Simulation summary

We ran r2SCAN+rVV10//rev-vdW-DF2 on Co(CH2CHCH2)(CO)3 adsorbed on Co/Si-terminated CoSi(100) precovered with 2.6 CH2CHCH2 per nm² (1.56 nm² cell) (remark: the same calculation in rev-vdW-DF2 missed its lab check on clean surfaces; the slab's lower magnetic state isn't used) and found that its E_ad (negative = bound) is -1.93 eV.
We ran optB88-vdW//rev-vdW-DF2 on Ir(EtCp)(cod) adsorbed on Ir(211) precovered with 5.5 H per nm² (1.82 nm² cell, cod: 1,5-cyclooctadiene) (remark: the same calculation in rev-vdW-DF2 missed its lab check on clean surfaces; an adsorbate's ring lies on the surface, and has nearly left its metal) and found that its E_ad (negative = bound) is -2.74 eV and its change in adsorption energy relative to the clean surface (positive = weaker binding) is 1.41 eV.
When PH3 adsorbed on a bare IrO2(110) slab (undissociated, 0.83 molecules/nm²) is calculated with RPBE (remark: the same calculation in r2SCAN+rVV10 missed its lab check; the thin slab distorts; at best metastable, as a reacted form is lower in r2SCAN+rVV10), the energy of adsorption, negative when adsorption is favorable is -1.78 eV.
When RuO4 on bare, buckled-dimer Si0.5Ge0.5(100) with p(2×2) periodicity (undissociated, 0.82 molecules/nm²) is calculated with r2SCAN+rVV10 (remark: this method missed its lab check; not fully relaxed; partly dissociated, with a bond stretched by over 18%; the gap nearly closes, so it's sensitive to the cell and method; one random arrangement of the alloy; at best metastable, as a reacted form is lower in r2SCAN+rVV10), the energy of adsorption, negative when adsorption is favorable is -6.12 eV.
When Si(OEt)4 adsorbed on Ge(100)-(2×1), with one OH and one H on each dimer, and every OH on the same side of the row (undissociated, 0.78 molecules/nm²) is calculated with RPBE-D3//r2SCAN+rVV10 (remark: not checked against measurements), the energy of adsorption, negative when adsorption is favorable is -0.92 eV.
When F-precovered Rh(111) (11.9 F per nm²) with adsorbed NH3 (slab cell with a surface area of 1.01 nm²) is calculated with rev-vdW-DF2 (remark: this method missed its lab check on clean surfaces), the E_ad (negative = bound) is -2.35 eV and the change in adsorption energy relative to the clean surface (positive = weaker binding) is -1.22 eV.
We ran RPBE//rev-vdW-DF2 on CH3 adsorbed on Al-terminated Al3Ti(110) precovered with 12.1 C per nm² (slab cell with a surface area of 1.4 nm²) (remark: the same calculation in rev-vdW-DF2 missed its lab check on clean surfaces; the surface itself rearranges; the layer rearranges into a lower form than its reference; the search may have missed a lower arrangement of the layer; may include a further rebuilding of the surface) and found that its E_ad (negative = bound) is -2.08 eV and its change in adsorption energy relative to the clean surface (positive = weaker binding) is -0.48 eV.
We ran HSE06-D3//r2SCAN+rVV10 on trimethylchlorosilane (TMCS) on a bare (110)-oriented GaSb substrate (undissociated, 0.63 molecules/nm²) (remark: the same calculation in r2SCAN+rVV10 missed its lab check) and found that its energy of adsorption, negative when adsorption is favorable is -0.76 eV.
We ran r2SCAN+rVV10//rev-vdW-DF2 on O2 on the (0001) surface of ruthenium precovered with 9.8 CO species per nm² (slab cell with a surface area of 1.02 nm²) (remark: the same calculation in rev-vdW-DF2 missed its lab check on clean surfaces) and found that its E_ad (negative = bound) is -1.82 eV.
We ran rev-vdW-DF2 on SiMe3Cl adsorbed on bare Re(0001) (coverage 0.95 per nm², intact) (remark: the same calculation in r2SCAN+rVV10 missed its lab check; at best metastable, as a reacted form is lower in r2SCAN+rVV10) and found that its energy of adsorption, negative when adsorption is favorable is -0.68 eV.
When Cu(hfac)(cod) adsorbed on Al-terminated θ-CuAl2(001) precovered with 21.9 Cu per nm² (1.83 nm² cell, cod: 1,5-cyclooctadiene, hfac: hexafluoroacetylacetonate) is calculated with optB88-vdW//rev-vdW-DF2 (remark: the same calculation in rev-vdW-DF2 missed its lab check on clean surfaces; the surface itself rearranges; the layer rearranges into a lower form than its reference; an adsorbed state may be short-lived; it may split as it lands; the layer is metastable), the E_ad (negative = bound) is -2.36 eV.
We ran rev-vdW-DF2 on HCl adsorbed on the SiCl-precovered Si-terminated NbSi2(10-12) surface (3.9 SiCl/nm²) (slab cell with a surface area of 1.53 nm²) (remark: this method missed its lab check on clean surfaces) and found that its E_ad (negative = bound) is -0.29 eV and its change in adsorption energy relative to the clean surface (positive = weaker binding) is -0.05 eV.
When Ru(dmbd)(CO)3 adsorbed on Al-terminated RuAl(100) precovered with 16.1 H per nm² (1.61 nm² cell, dmbd: 2,3-dimethylbutadiene) is calculated with r2SCAN+rVV10//rev-vdW-DF2 (remark: the same calculation in rev-vdW-DF2 missed its lab check on clean surfaces), the E_ad (negative = bound) is -2.81 eV and the change in adsorption energy relative to the clean surface (positive = weaker binding) is -1.57 eV.
We ran optB88-vdW//rev-vdW-DF2 on TaCl5 adsorbed on Si-terminated TaSi2(10-12) precovered with 17.7 Ta per nm² (slab cell with a surface area of 1.53 nm²) (remark: the same calculation in rev-vdW-DF2 missed its lab check on clean surfaces; the surface itself rearranges; an adsorbed state may be short-lived; it may split as it lands; the layer has a lower arrangement that the search missed) and found that its E_ad (negative = bound) is -6.21 eV and its change in adsorption energy relative to the clean surface (positive = weaker binding) is -4.55 eV.
We ran HSE06-D3//r2SCAN+rVV10 on octafluorocyclobutane adsorbed on chlorinated rutile TiO2(110), with 2.6 terminal Cl and 2.6 bridging Cl per nm² (undissociated, 0.87 molecules/nm²) (remark: not checked against measurements; depends on the slab's thickness) and found that its energy of adsorption, negative when adsorption is favorable is -0.53 eV.
We ran r2SCAN+rVV10//rev-vdW-DF2 on SiH3Cl adsorbed on Ni-terminated δ-Ni2Si(100) (axes b < a < c) precovered with 22.9 Ni per nm² (1.05 nm² cell) (remark: the same calculation in rev-vdW-DF2 missed its lab check on clean surfaces; may include the slab's own magnetism; an adsorbed state may be short-lived; it may split as it lands) and found that its E_ad (negative = bound) is -1.92 eV and its change in adsorption energy relative to the clean surface (positive = weaker binding) is 0.20 eV.
We ran RPBE//rev-vdW-DF2 on AlH2(CH2CHCH2)* on Al-terminated Ni2Al3(10-11) (remark: the same calculation in rev-vdW-DF2 missed its lab check) and found that its E_ad (negative = bound) is -1.77 eV and its formation energy referenced to solid Al and gas-phase CH4 and H2 is 2.58 eV.
We ran RPBE//rev-vdW-DF2 on Al(CH3CH(CH2)CH3)2(iPr-amd) adsorbed on Al/Cu-terminated η2-CuAl(001) (axes b < c < a) (iPr-amd: N,N'-diisopropylacetamidinate) (remark: the same calculation in rev-vdW-DF2 missed its lab check; some starts fell apart, so it may be short-lived) and found that its E_ad (negative = bound) is 1.34 eV and its formation energy taking Al(s), CH4(g), NH3(g) and H2(g) as the reference states is 15.16 eV.
We ran rev-vdW-DF2 on PDMAT on a bare Pd(111) slab (undissociated, 0.95 molecules/nm²) (remark: the same calculation in r2SCAN+rVV10 missed its lab check; partly dissociated, with a bond stretched by over 18%) and found that its energy of adsorption, negative when adsorption is favorable is -1.34 eV.
When ZrCl4 on clean tetragonal SrTiO3(001) with an outermost SrO layer (undissociated, 0.83 molecules/nm²) is calculated with RPBE-D3//r2SCAN+rVV10 (remark: not checked against measurements; the real surface's reconstruction is left out; a bond of the surface opens), the energy of adsorption, negative when adsorption is favorable is -4.30 eV.
When HNMe2 adsorbed on diamond(111), with one H on each top C atom (coverage 1.14 per nm², intact) is calculated with HSE06-D3//r2SCAN+rVV10 (remark: not checked against measurements), the energy of adsorption, negative when adsorption is favorable is -0.29 eV.
When SiH2Cl2 adsorbed on bare monoclinic WO3(001) (coverage 0.92 per nm², intact) is calculated with RPBE-D3//r2SCAN+rVV10 (remark: not checked against measurements; at best metastable, as a reacted form is lower in r2SCAN+rVV10), the energy of adsorption, negative when adsorption is favorable is -0.49 eV.
We ran r2SCAN+rVV10 on RuO4 on GaN(0001) with 75% of top Ga sites capped by NH2 and 25% by NH3 (undissociated, 0.95 molecules/nm²) (remark: not checked against measurements; the gap nearly closes, so it's sensitive to the cell and method; the slab has an unscreened polarization field) and found that its energy of adsorption, negative when adsorption is favorable is -0.47 eV.
We ran RPBE//rev-vdW-DF2 on Si2H6 adsorbed on Si-terminated PtSi(011) (axes b < a < c) precovered with 6.3 Cl per nm² (1.58 nm² cell) (remark: the same calculation in rev-vdW-DF2 missed its lab check on clean surfaces) and found that its E_ad (negative = bound) is 0.25 eV and its change in adsorption energy relative to the clean surface (positive = weaker binding) is 0.03 eV.